DFT results

NaTe6 (C2/c) | r2SCAN+rVV10 | plasma frequency 4.46 eV | rms Fermi velocity 14.5 ×10⁵ m/s | resistivity times mean free path 36.0 ×10⁻¹⁶ Ω m² | lowest plasma frequency 0.34 eV | highest plasma frequency 7.68 eV | resistivity times mean free path along best axis 12.2 ×10⁻¹⁶ Ω m²
Y2Au3Si (Pmm2) | r2SCAN | plasma frequency 4.67 eV | rms Fermi velocity 6.62 ×10⁵ m/s | resistivity times mean free path 15.6 ×10⁻¹⁶ Ω m² | lowest plasma frequency 3.51 eV | highest plasma frequency 5.82 eV | resistivity times mean free path along best axis 10.2 ×10⁻¹⁶ Ω m²
Hf4Fe2Sn5 (P2/m) | r2SCAN | plasma frequency 3.27 eV | rms Fermi velocity 4.52 ×10⁵ m/s | resistivity times mean free path 22.1 ×10⁻¹⁶ Ω m² | lowest plasma frequency 2.50 eV | highest plasma frequency 4.30 eV | resistivity times mean free path along best axis 13.9 ×10⁻¹⁶ Ω m²
MnAgAuGa (P-4m2) | r2SCAN | plasma frequency 4.73 eV | rms Fermi velocity 7.76 ×10⁵ m/s | resistivity times mean free path 18.0 ×10⁻¹⁶ Ω m² | lowest plasma frequency 2.40 eV | highest plasma frequency 5.54 eV | resistivity times mean free path along best axis 13.5 ×10⁻¹⁶ Ω m²
Ti7Ga2 (P-3m1) | r2SCAN | plasma frequency 2.15 eV | rms Fermi velocity 1.75 ×10⁵ m/s | resistivity times mean free path 19.7 ×10⁻¹⁶ Ω m² | lowest plasma frequency 1.97 eV | highest plasma frequency 2.24 eV | resistivity times mean free path along best axis 18.0 ×10⁻¹⁶ Ω m²
CaLa2Zn2 (P4/mbm) | r2SCAN | plasma frequency 2.58 eV | rms Fermi velocity 2.96 ×10⁵ m/s | resistivity times mean free path 25.0 ×10⁻¹⁶ Ω m² | lowest plasma frequency 2.23 eV | highest plasma frequency 3.17 eV | resistivity times mean free path along best axis 17.1 ×10⁻¹⁶ Ω m²
Sc2RuIn3 (P63/mmc) | r2SCAN | plasma frequency 2.13 eV | rms Fermi velocity 2.51 ×10⁵ m/s | resistivity times mean free path 30.6 ×10⁻¹⁶ Ω m² | lowest plasma frequency 2.13 eV | highest plasma frequency 2.14 eV | resistivity times mean free path along best axis 29.1 ×10⁻¹⁶ Ω m²
Ca3Mg2Al (P4/mmm) | r2SCAN | plasma frequency 4.79 eV | rms Fermi velocity 6.42 ×10⁵ m/s | resistivity times mean free path 14.6 ×10⁻¹⁶ Ω m² | lowest plasma frequency 4.59 eV | highest plasma frequency 4.89 eV | resistivity times mean free path along best axis 13.8 ×10⁻¹⁶ Ω m²
Ti2IrGa (F-43m) | r2SCAN | plasma frequency 2.61 eV | rms Fermi velocity 2.93 ×10⁵ m/s | resistivity times mean free path 23.5 ×10⁻¹⁶ Ω m² | spin polarisation of current 100 %
Pt5AgSi (P4/mmm) | r2SCAN | plasma frequency 5.92 eV | rms Fermi velocity 5.43 ×10⁵ m/s | resistivity times mean free path 8.53 ×10⁻¹⁶ Ω m² | lowest plasma frequency 5.75 eV | highest plasma frequency 6.01 eV | resistivity times mean free path along best axis 8.23 ×10⁻¹⁶ Ω m²
K4Np3VS8 (R-3m) | r2SCAN+rVV10 | plasma frequency 1.04 eV | rms Fermi velocity 2.33 ×10⁵ m/s | resistivity times mean free path 107 ×10⁻¹⁶ Ω m² | lowest plasma frequency 0.05 eV | highest plasma frequency 1.28 eV | resistivity times mean free path along best axis 71.2 ×10⁻¹⁶ Ω m²
Ce2Fe17H3 (R-3m) | r2SCAN | plasma frequency 2.40 eV | rms Fermi velocity 1.91 ×10⁵ m/s | resistivity times mean free path 26.1 ×10⁻¹⁶ Ω m² | lowest plasma frequency 2.30 eV | highest plasma frequency 2.58 eV | resistivity times mean free path along best axis 23.9 ×10⁻¹⁶ Ω m²
U3Hf2ZrN6 (C2/m) | r2SCAN | plasma frequency 3.99 eV | rms Fermi velocity 4.82 ×10⁵ m/s | resistivity times mean free path 16.2 ×10⁻¹⁶ Ω m² | lowest plasma frequency 3.83 eV | highest plasma frequency 4.20 eV | resistivity times mean free path along best axis 14.8 ×10⁻¹⁶ Ω m²
Sc2W3Si4 (P21/c) | r2SCAN | plasma frequency 1.76 eV | rms Fermi velocity 2.61 ×10⁵ m/s | resistivity times mean free path 45.1 ×10⁻¹⁶ Ω m² | lowest plasma frequency 1.64 eV | highest plasma frequency 1.91 eV | resistivity times mean free path along best axis 39.6 ×10⁻¹⁶ Ω m²
LaMg5Ga2 (Immm) | r2SCAN | plasma frequency 3.89 eV | rms Fermi velocity 6.12 ×10⁵ m/s | resistivity times mean free path 21.0 ×10⁻¹⁶ Ω m² | lowest plasma frequency 3.61 eV | highest plasma frequency 4.20 eV | resistivity times mean free path along best axis 19.9 ×10⁻¹⁶ Ω m²
Y4SbSe3 (I4/mmm) | r2SCAN+rVV10 | plasma frequency 5.21 eV | rms Fermi velocity 7.62 ×10⁵ m/s | resistivity times mean free path 14.5 ×10⁻¹⁶ Ω m² | lowest plasma frequency 4.80 eV | highest plasma frequency 5.40 eV | resistivity times mean free path along best axis 13.7 ×10⁻¹⁶ Ω m²
RuAgP (P4/nmm) | r2SCAN | plasma frequency 3.30 eV | rms Fermi velocity 6.16 ×10⁵ m/s | resistivity times mean free path 29.7 ×10⁻¹⁶ Ω m² | lowest plasma frequency 2.50 eV | highest plasma frequency 3.64 eV | resistivity times mean free path along best axis 24.6 ×10⁻¹⁶ Ω m²
Cs2Ag2Br5 (P4/mmm) | r2SCAN+rVV10 | plasma frequency 2.19 eV | rms Fermi velocity 5.63 ×10⁵ m/s | resistivity times mean free path 62.6 ×10⁻¹⁶ Ω m² | lowest plasma frequency 0.17 eV | highest plasma frequency 2.68 eV | resistivity times mean free path along best axis 42.1 ×10⁻¹⁶ Ω m²
Li2La3In4 (C2/m) | r2SCAN | plasma frequency 1.14 eV | rms Fermi velocity 2.60 ×10⁵ m/s | resistivity times mean free path 104 ×10⁻¹⁶ Ω m² | lowest plasma frequency 1.00 eV | highest plasma frequency 1.34 eV | resistivity times mean free path along best axis 77.5 ×10⁻¹⁶ Ω m²
Ti8NiRh3 (P4/mmm) | r2SCAN | plasma frequency 3.61 eV | rms Fermi velocity 3.99 ×10⁵ m/s | resistivity times mean free path 15.4 ×10⁻¹⁶ Ω m² | lowest plasma frequency 2.29 eV | highest plasma frequency 4.12 eV | resistivity times mean free path along best axis 11.9 ×10⁻¹⁶ Ω m²
NiRhPtZn (I-4m2) | r2SCAN | plasma frequency 5.70 eV | rms Fermi velocity 5.90 ×10⁵ m/s | resistivity times mean free path 10.2 ×10⁻¹⁶ Ω m² | lowest plasma frequency 5.62 eV | highest plasma frequency 5.86 eV | resistivity times mean free path along best axis 10.1 ×10⁻¹⁶ Ω m²
Fe3Ir4 (I4/mmm) | r2SCAN | plasma frequency 5.31 eV | rms Fermi velocity 4.13 ×10⁵ m/s | resistivity times mean free path 8.19 ×10⁻¹⁶ Ω m² | lowest plasma frequency 3.15 eV | highest plasma frequency 6.11 eV | resistivity times mean free path along best axis 6.31 ×10⁻¹⁶ Ω m²
Sc6Co7Al16 (Fm-3m) | r2SCAN | plasma frequency 2.18 eV | rms Fermi velocity 2.76 ×10⁵ m/s | resistivity times mean free path 29.4 ×10⁻¹⁶ Ω m²
La2CoO5 (Pnma) | r2SCAN+U | plasma frequency 1.14 eV | rms Fermi velocity 1.71 ×10⁵ m/s | resistivity times mean free path 90.3 ×10⁻¹⁶ Ω m² | lowest plasma frequency 0.12 eV | highest plasma frequency 1.65 eV | resistivity times mean free path along best axis 58.4 ×10⁻¹⁶ Ω m²